| formula | symmetry | system | method | remark | result |
|---|---|---|---|---|---|
| breaking of the Y-O bond in a cluster model of Y2O3, YCl2(H2O)-OY(OH)2(H2O), on reaction with HCl in the aqueous phase | - | route starting with metal binding of the new group, in 1 M pre-associated etchant with 3 extra explicit solvent waters | PBE0-D3(BJ)/SMD//B3LYP-D4 | this method missed its lab check; includes the metal's uptake of water; the metal may hold too few waters; forms with a further bridge, which can be much lower, were left out | Gibbs free energy change from the separated reactants to the product complex at 25 °C -79.8 kJ mol⁻¹ |
| bare Mo(110) surface | - | N atom (bonded to 2 C and Ti, and to Mo of the surface; one of 3 alike) of intact adsorbed Ti(NMe2)4, adsorption density 0.89 nm⁻² | r2SCAN ΔSCF on r2SCAN+rVV10 geometries | not checked against measurements | N 1s binding energy shift with respect to N bound to 2 C and one Ti in gas-phase TDMAT (work function of the adsorbate-free surface added) 0.44 eV; initial-state part of the N 1s shift (relative to N bonded to 2 C and Ti in gaseous Ti(NMe2)4, after adding the adsorbate-free surface's work function) 2.52 eV; final-state (screening) part of the N 1s shift (relative to N bonded to 2 C and Ti in gaseous Ti(NMe2)4, after adding the adsorbate-free surface's work function) -2.08 eV |
| the gas-phase dissociative ionization e⁻ + SnMe3(NEt2) → SnMe2(NEt2)⁺ + CH3 + 2 e⁻ | - | - | PBE0-D3(BJ)//ωB97X-D3(BJ) | not checked against measurements | thermochemical threshold at 0 K 8.61 eV |
| reaction Cu(CH3CH(CH2)CH3)* → Cu* + CH3CH(CH2)CH3* on Al-terminated θ-CuAl2(001) | - | - | optB88-vdW//rev-vdW-DF2 | the same calculation in rev-vdW-DF2 missed its lab check | forward barrier E_a,fwd, referenced to the adsorbed reactant 0.38 eV |
| gaseous Ti(C5Me5)(OEt)3 | - | - | PBE0-D3(BJ) | - | molecular dipole moment 1.48 D; orbital energy of the HOMO -6.06 eV; computed ε_LUMO − ε_HOMO 5.52 eV; zero-point vibrational correction 1138.6 kJ mol⁻¹; standard molar entropy at 298 K 738 J/(mol K); calculated harmonic wavenumber of the strongest IR absorption band 1207 1/cm |
| a-SiO2 with a surface OH coverage of 4.1 per nm² | - | reaction O-[C3H9Si]* + Ru(EtCp)2 → O-Ru(EtCp)* + [C3H9Si]EtCp (Ru(EtCp)2 = bis(ethylcyclopentadienyl)ruthenium) at a full inhibitor layer of (diethylamino)trimethylsilane (bound by SiMe3(NEt2) + H* → SiC3H9* + C4H11N; 2.8 per nm²), simulation cell cross-section 1.45 nm² | HSE06-D3(BJ)//r2SCAN+rVV10 | not checked against measurements; a structure isn't fully relaxed; from a constrained structure, not a true saddle; one patch of a glass that a learned potential made; the slab has a lower form | transition-state level, with the zero of energy at the separated reactants 2.27 eV; activation barrier relative to the adsorbed state 2.92 eV |
| the aqueous equilibrium [Y(HO2)(H2O)6]²⁺ ⇌ [Y(HO2)(OH)(H2O)5]⁺ + H⁺ | - | ligand, in any protonation state: peroxide | r2SCAN-D4/SMD//B3LYP-D4 with no outer waters and a literature proton hydration energy | the same calculation in ωB97M-V/SMD missed its lab check; the method's mean absolute error on like measurements is 4.0 log units | acidity constant pK_a at 25 °C 9.6 |
| Si(110) covered with hydrogen except at the reacting site | - | band of the Si-H stretch of SiH bonded to three Si (2 modes per cell) at the reacting site after the step SiH2Cl2(g) → SiH2Cl* + Cl* (at two bonded surface atoms (bare Si and bare Si)), supercell cross-section 1.3 nm² | r2SCAN+rVV10 | the product may have lower forms | harmonic vibrational frequency of the band's lowest mode 2170 1/cm; harmonic wavenumber of the highest mode in the band 2185 1/cm |
| amorphous In2O3 | - | O atom (bonded to 4 In; 3.29 Å from the defect) at an O vacancy holding one H (charge +1; as H on metal; the missing O was bonded to 3 In; nearest metals In at 2.1 Å, In at 2.3 Å, In at 3.1 Å, In at 3.7 Å and In at 3.9 Å) | r²SCAN | such values missed their lab check; a learned potential made the glass; includes a lasting rearrangement of the glass | electric quadrupole coupling constant C_Q of the O-17 nucleus -2.45 MHz; EFG tensor asymmetry 0.44 |
| amorphous mixed oxide of indium, gallium and zinc in the atomic proportions 4:2:3 | - | Zn atom (neighbours O at 1.94, 1.96 and 2.24 Å; H at 1.61 Å; nearest metal Zn at 2.57 Å; 1.61 Å from the defect) at interstitial H (charge -1; as H on metal; nearest metals Zn at 1.6 Å, Zn at 2.0 Å, Ga at 2.5 Å, In at 3.2 Å and In at 3.2 Å) | r²SCAN | such values missed their lab check; a learned potential made the glass; usually not the lowest form at this charge | ⁶⁷Zn quadrupolar coupling constant C_Q 33.2 MHz; EFG tensor asymmetry 0.64 |
| Be-doped layered hexagonal ZnO (41.7% of cation sites, layers held flat) | - | fully relaxed Zn28Be20O48 supercell, one special quasi-random structure | HSE06 on r2SCAN+rVV10 geometries | not checked against measurements | valence-band-edge shift from the wurtzite phase, referenced to the anions 0.01 eV; lowest unoccupied level relative to that of the wurtzite phase, aligned at the anions -0.06 eV |
| HfO2 | Pca21 | N_O-V_O complex, charge 0, spin 1/2, on the O site with 3 Hf at a mean 2.10 Å and the O site with 4 Hf at a mean 2.18 Å, about C1 symmetry, nucleus: Hf with 5 O at 2.08 to 2.19 Å and 1 N at 2.12 Å, 3.92 Å from the atom with the most spin | r2SCAN on HSE06 geometries | the electron may be partly the host's own | spin density integrated over the atom's Voronoi cell 0.160 electrons |
| amorphous mixed oxide of indium, gallium and zinc in the atomic proportions 1:1:4 | - | In atom (neighbours O at 2.11, 2.13, 2.14, 2.22 and 2.27 Å; H at 1.98 Å; nearest metal Zn at 3.15 Å; 1.98 Å from the defect) at interstitial H (charge 0; as H on metal; nearest metals Zn at 1.7 Å, In at 2.0 Å, Zn at 2.7 Å, In at 2.8 Å and Zn at 3.2 Å) | r²SCAN | a learned potential made the glass; the structure isn't a minimum in HSE06; this method's Ga and In couplings were 30 to 70% too small in two measured radicals; the isotropic part lacks core polarization; this form is never the stable one in HSE06 | isotropic part of the ¹¹⁵In hyperfine tensor -230 MHz; ¹¹⁵In hyperfine coupling tensor principal component (smallest in magnitude) -211 MHz; ¹¹⁵In A-tensor principal value (middle by absolute value) -239 MHz; ¹¹⁵In A-tensor principal value (largest by absolute value) -240 MHz |
| CH3C(C)CH3 on Ru(0001) | - | - | rev-vdW-DF2 | - | nearest surface Ru distance from adsorbate C 2.02 Å; longest C-C bond length in the adsorbate 1.51 Å |
| RuAl | Pm-3m | bound Ar–vacancy pair, with the vacancy on the Al site,, 7 Al and 7 Ru around Ar, with one Ru hop giving V_Ru + Ru_Al | r²SCAN | - | partial charge on argon from Bader analysis -0.29 e; Bader atomic volume of argon 15.1 Å³ |
| a-TiO2 | - | reaction Ti-O + H2 → Ti-H + H-O of one molecule with one Ti-O bond, single site chosen for a low-energy product: bond length 1.82 Å, Ti under attack with 5 O neighbors, departing O with 2 Ti neighbors and a bond angle of 146° | rev-vdW-DF2 on r2SCAN+rVV10 geometries | barely checked against measurements; a learned potential made the glass; other bonds change too; probably about 0.2 eV too low, to judge by coupled cluster on molecules; the search is unsure in glasses with a metal; reducing the cations instead may be far more favourable; the attacked bond doesn't fully break | relative TS energy ΔE_TS (w.r.t. the gas-phase reactant and guest-free glass) 1.54 eV; reaction barrier measured from the molecule's most stable state beside the bond 0.77 eV |
| C2H5(a) → C2H4(a) + H(a) on the Al-terminated (110) face of Al3Ti | - | - | optB88-vdW//rev-vdW-DF2 | the same calculation in rev-vdW-DF2 missed its lab check | forward barrier E_a,fwd, referenced to the adsorbed reactant 1.34 eV |
| the reaction Ta(NH3)Cl3* → Ta(HCl)(NH2)Cl2* on N-terminated ε-TaN(10-11) | - | - | r2SCAN+rVV10//rev-vdW-DF2 | this method puts whole depositions too far uphill | reaction energy with each species adsorbed separately 1.47 eV |
| substrate-free Hf0.5Zr0.5O2 film 5 cation layers thick, cut parallel to the (-111) plane of the monoclinic P21/c crystal | - | hafnium planes alternating with zirconium planes, each surface having 1 oxygen atom(s) per 44 Å² cell replaced with 2 fluorine atoms apiece | r2SCAN on r2SCAN+rVV10 geometries | not checked against measurements | surface energy γ (mean of both faces, relative to the crystal and free HF and H2O at 0 K) 0.30 J/m²; E_form referenced to monoclinic P21/c bulk and free molecular HF and H2O at 0 K 82.6 meV per cation; ΔE per O → 2 F exchange vs. the bare slab (HF in, H2O out, negative if favorable) -2.457 eV; absolute electrostatic potential energy difference between the vacuum regions on either side of the slab 0.08 eV |
| dissociative attachment process e + GeH3(SiH3) → H⁻ + GeH2(SiH3) in the gas phase | - | - | CCSD(T)//ωB97X-D3(BJ) | not checked against measurements | thermochemical threshold at 0 K 2.76 eV |
| gaseous Cu(OAc)2 | - | name: bis(acetato)copper | ωB97M-V//ωB97X-D3(BJ) | not checked against measurements | adiabatic IE 9.26 eV; vertical electron affinity (VEA) 1.01 eV |
| Dy-doped polar orthorhombic HfO2 (Pca2₁) with Dy on 12.5% of cation sites and charge-compensating vacancies on 3.12% of O sites | - | zero external stress, single Hf28Dy4O62 SQS cell, lowest-lying free (unconstrained) switching path found, 32-f.u. cell | HSE06 on r2SCAN+rVV10 geometries | 4f levels left out | computed band gap E_g (at the transition state) 5.62 eV |
| a-InGaO (In:Ga = 3:1) | - | Ga atom (neighbours O at 1.81, 1.84, 1.85 and 1.92 Å; nearest metal In at 3.09 Å; 2.06 Å from the defect) at an O vacancy (charge +2; the missing O was bonded to 1 In and 2 Ga; nearest metals Ga at 2.1 Å, In at 2.3 Å, Ga at 2.8 Å, In at 3.4 Å and Ga at 3.4 Å) | LAK on r2SCAN geometries | such values missed their lab check; a learned potential made the glass; includes a lasting rearrangement of the glass | gallium-71 quadrupolar coupling C_Q 18.9 MHz; EFG tensor asymmetry 0.86 |
| gas-phase dissociation tBuCl⁻ (in loosely held pieces) → tBu + Cl⁻ | - | parent molecule: tert-butyl chloride | ωB97M-V//ωB97X-D3(BJ) | not checked against measurements | dissociation energy D_0 0.32 eV |